vdW-DF2 run on Mn2Ga2Sn, film with its surfaces parallel to the (0001) planes, about 15 Å thick, orientation given in the ordered crystal's axes, with lead in place of the outermost gallium finished: vacuum work function = 4.4 eV